Simulation summary

AlScGe2O7 (space group C2) by r2SCAN -> mean distance from the Al site to its 6 nearest neighbours 1.932 Å
Lu2AlSn3O6 (space group C2/m) by PBEsol -> mean distance from the Al site to its 6 nearest neighbours 1.963 Å
Al2Hf2O7 (space group C2/m) by HSE06 -> mean distance from the Al site to its 6 nearest neighbours 2.112 Å
AlSi (space group P2_1/m) by r2SCAN -> mean distance from the Al site to its 6 nearest neighbours 2.664 Å